Simulation summary

- tetragonal ordered CdSe₀.₂Te₀.₈ (I-4, tetragonal): Stillinger-Weber (force field) lowest q = 0 optical phonon frequency ν_opt (minus sign if imaginary) 73.23 cm^-1
- rhombohedral AgMo (R-3m, rhombohedral): MACE-MPA-0 (machine-learned potential) lowest q = 0 optical phonon frequency ν_opt (minus sign if imaginary) 72.31 cm^-1
- cubic ordered NiSi₁.₅Ge₀.₅ (Pn-3m, cubic): MACE-MPA-0 (machine-learned potential) lowest q = 0 optical phonon frequency ν_opt (minus sign if imaginary) 73.37 cm^-1
- Fe2Sn (P-3m1): PBEsol lowest q = 0 optical phonon frequency ν_opt (minus sign if imaginary) 126.7 cm^-1
- Zr4N5 (I4/m): PET-OMAD-S (machine-learned potential) lowest q = 0 optical phonon frequency ν_opt (minus sign if imaginary) 105.5 cm^-1
- orthorhombic Ag₂RaSiS₄ (I222, orthorhombic): PET-MAD-S 1.6 (machine-learned potential) (remark: doubtful: it relaxed to a cell whose proportions differ from the given one's by over 8%) lowest q = 0 optical phonon frequency ν_opt (minus sign if imaginary) 34.90 cm^-1
- monoclinic Zn₄Mg₂Se₅Te (Cm, monoclinic): PET-OMAD-S (machine-learned potential) lowest q = 0 optical phonon frequency ν_opt (minus sign if imaginary) 39.93 cm^-1
- cubic GaNiIrFe (F-43m, cubic): PBEsol lowest q = 0 optical phonon frequency ν_opt (minus sign if imaginary) 119.0 cm^-1
- monoclinic SnMgAs₂ (Cm, monoclinic): PET-MAD-S 1.6 (machine-learned potential) lowest q = 0 optical phonon frequency ν_opt (minus sign if imaginary) 49.59 cm^-1
- rhombohedral TlSc₂Se (R3m, rhombohedral): PET-MAD-S 1.6 (machine-learned potential) lowest q = 0 optical phonon frequency ν_opt (minus sign if imaginary) 63.71 cm^-1
- tetragonal Hg₃Lu₂Y (P4/mmm, tetragonal): SevenNet-l3i5 (machine-learned potential) lowest q = 0 optical phonon frequency ν_opt (minus sign if imaginary) 30.88 cm^-1
- rhombohedral HfKTe₂ (R3m, rhombohedral): PET-OMat-S (machine-learned potential) lowest q = 0 optical phonon frequency ν_opt (minus sign if imaginary) 83.72 cm^-1